formula & space group & functional & remark & electron effective mass [electron masses] \\
\hline
ZrGe2O6 & P-31m & r²SCAN & doubtful & 0.91 \\
In$_{2}$S$_{2}$Te & I4$_{1}$md & r²SCAN & - & 0.25 \\
Al$_{2}$CdZnI$_{8}$ & P1 & optB88-vdW & - & 0.55 \\
In$_{5}$P$_{4}$Sb & Cm & N12 & doubtful: the gap is so narrow that the bands may be inverted & 0.04 \\
Cd$_{3}$HgS$_{3}$Se & R3m & r2SCAN+D3(BJ) & - & 0.09 \\
HfSnSi$_{2}$O$_{8}$ & Cmm2 & HSE06 & - & 0.38 \\
Sn$_{2}$Cs$_{2}$Br$_{2}$Cl$_{3}$I & Amm2 & r²SCAN & - & 0.22 \\
Al$_{2}$Ga$_{2}$InP$_{5}$ & I$\bar{4}$m2 & GGA-PBEsol & - & 0.29 \\